* YSc<sub>2</sub>N<sub>3</sub> in P-3m1, neutral Sc-on-Y antisite (Sc<sub>Y</sub>), 24-atom cell, from the pure elements: WC (remark: doubtful: it includes the strain energy of another functional's geometry) formation energy -0.37 eV
* Ag₂MnAlS₄ in I4̄: MS-PBEl spin polarisation near the Fermi level 90.21 %, largest spin moment on one atom 4.068 μB
* Cd<sub>2</sub>HgS<sub>2</sub>Se in Cmc2<sub>1</sub>, (100) surface, 18.9 Å film: HISS ionization potential 6.52 eV
* Ti<sub>3</sub>RhPt<sub>2</sub> in P4/mmm, (101) surface, 10.9 Å film: DFT-r2SCAN mean distance to the nearest neighbour 2.637 Å, distance between the film's outermost nuclei 10.60 Å, shortest distance between two atoms 2.474 Å
* inverse perovskite Rb<sub>3</sub>AuO, neutral Ar interstitial (Ar<sub>i</sub>), 40-atom cell: DFT-HSE06 theoretical widest gap near the Fermi level 0.977 eV, theoretical gap between filled and empty levels 0.977 eV
* YAg<sub>8</sub> in I4/mmm: r²SCAN-L (remark: doubtful: it includes the strain energy of another functional's geometry) formation energy -0.04 eV per atom
* TaCoNiAl in F-43m, (110) surface, 8.3 Å film: DFT-r2SCAN surface energy 2.15 J/m²
* Zr3Au3Cu2 in P-62m: DFT (LDA) density of states within about 0.4 eV of the Fermi level 0.923 states/eV per atom
* IrPTe in Pmn2<sub>1</sub>, (010) surface, 14.7 Å film: DFT-PBEsol surface energy 1.43 J/m²
* Zr<sub>2</sub>Pt<sub>2</sub>GaBi in I-42d: r²SCAN+D3(BJ)-ATM volume 21.2 Å³ per atom
* TaNb<sub>2</sub>Mo<sub>2</sub>Si<sub>10</sub> in Fmmm, (010) surface, 8.0 Å film: DFT-r2SCAN mean distance to the nearest neighbour 2.519 Å, distance between the film's outermost nuclei 6.308 Å, shortest distance between two atoms 2.512 Å
* YbAgBi in P6<sub>3</sub>mc: DFT-r2SCAN volume 26.1 Å³ per atom
* Ti<sub>2</sub>Mo<sub>2</sub>C<sub>3</sub> in R-3m, substitutional N impurity at the C site (N<sub>C</sub>) (next to 6 Ti), 1 in 12: DFT-r2SCAN substitution energy -2.20 eV
* TiTa<sub>2</sub>W<sub>2</sub>Mo<sub>4</sub> in C2/m, (100) surface, 19.2 Å film: DFT-PBEsol theoretical band gap 0.00 eV
* Nb5Fe4Si4 in I4/m, neutral Si vacancy, 26-atom cell, from the pure elements: r²SCAN+rVV10 (remark: doubtful: it includes the strain energy of another functional's geometry) formation energy 1.64 eV
* HfAlC2 in P4/mmm, neutral Hf vacancy, 32-atom cell, from the pure elements: DFT-r2SCAN formation energy 8.64 eV
* Ba<sub>6</sub>S<sub>5</sub>Te in C2/m: DFT-HSE06 lattice constant a 7.990 Å, lattice constant b 13.83 Å, lattice constant c 7.979 Å
* Ca2AlF8 in C2/m: DFT-PBEsol lowest optical phonon at the zone centre (negative if imaginary) 99.90 cm⁻¹
* monoclinic Nb<sub>6</sub>C<sub>5</sub>, substitutional vanadium impurity at the Nb site (site 1 of 2), 1 in 18: PET-MAD-S 1.6 (machine-learned potential) substitution energy 0.50 eV
* Ta<sub>3</sub>As in I-4, (110) surface, 14.5 Å film: DFT-r2SCAN surface energy 1.88 J/m²
* Hf<sub>2</sub>MnIr in P4/mmm, (110) surface, 9.0 Å film: PBEsol+DMFT largest lasting moment of a d shell in the paramagnet 2.977 μB, largest instantaneous moment of a d shell 3.253 μB
* SrZn<sub>4</sub>Si<sub>3</sub> in P4/mmm: HISS density of states within about 0.4 eV of the Fermi level 0.157 states/eV per atom
* Al<sub>3</sub>Sc<sub>6</sub>In<sub>2</sub>GaN<sub>12</sub> in P-1: DFT-HSE06 (remark: doubtful: it includes the strain energy of another functional's geometry) energy of mixing from AlSc2InN4 and AlSc2GaN4 in the P2/m structure 6.524 meV/atom
* Fe<sub>2</sub>CoGaC in P2/m, substitutional Zn impurity at the Ga site (Zn<sub>Ga</sub>), 1 in 6: HSE12s density of states within about 0.4 eV of the Fermi level 0.194 states/eV per atom, spin polarisation near the Fermi level -21.07 %, net spin moment of the cell 48.83 μB, largest spin moment on one atom 3.234 μB